DFT results

Task: estimate the HSE06 on r2SCAN geometries result for a Ga atom (bonded to 4 O; 3.89 Å from the defect) at an O vacancy (charge 0; the missing O was bonded to 2 In and 1 Ga; nearest metals In at 1.9 Å, In at 1.9 Å, Ga at 3.0 Å, In at 3.1 Å and Ga at 3.5 Å) in amorphous InGaZnO4 (remark: such values missed their lab check; a learned potential made the glass).
Answer: ⁷¹Ga NMR quadrupolar coupling parameter C_Q 15.8 MHz

Q: What does DFT-r2SCAN give for a Ga atom (bonded to 4 O; 2.70 Å from the defect) at interstitial H (charge -1; as a hydroxyl; nearest metals Ga at 2.4 Å, Ga at 2.7 Å, Ga at 2.8 Å, Ga at 2.9 Å and Ga at 3.1 Å) in amorphous Ga2O3 (remark: such values missed their lab check; a learned potential made the glass; metals trap two of the electrons, and in HSE06 such forms are almost never as stable as charge +1; the sign means little, as η is near 1)?
A: The ⁷¹Ga NMR quadrupolar coupling parameter C_Q is -29.0 MHz and the electric field gradient asymmetry parameter is 0.97.